DFT results

lead selenide in Fm-3m, on the lattice of PbS
functional: optB88-vdW
Poisson's ratio (Hill): 0.308
polycrystalline longitudinal sound velocity: 3.742 km/s
transverse sound velocity vt of the polycrystalline aggregate: 1.969 km/s
Debye temperature derived from elastic moduli: 217.5 K
measured: unstrained PbSe (Fm-3m): Poisson's ratio 0.29 (300 K, from measured sound speeds, ultrasonic pulse-echo); unstrained PbSe (NaCl type, Fm-3m): longitudinal speed of sound 3220 m/s, transverse speed of sound 1760 m/s; unstrained PbSe (cubic, Fm-3m): Debye temperature 138 K (single crystal)

Hf4C3N in Pm-3m
functional: GGA-PBE
Poisson's ratio (Hill): 0.191
polycrystalline longitudinal sound velocity: 6.283 km/s
transverse sound velocity vt of the polycrystalline aggregate: 3.882 km/s
Debye temperature derived from elastic moduli: 551.9 K